DFT results

Calculations on YPdP (yttrium palladium phosphide) [P63/mmc] (under biaxial strain of +3% in the (0001) plane) with HSE06 hybrid DFT (remark: doubtful: the k-mesh, or the interpolation on it, may be too coarse) yield a DOS within ~0.2 eV of EF of 0.278 states/eV per atom. With MS1, we obtain for MnRh2Al3 [P4/mmm] a DOS within ~0.2 eV of EF of 0.313 states/eV per atom, a spin polarization ratio near the Fermi energy of -43.66 % and a largest single-site spin moment (m_max) of 1.855 μ_B.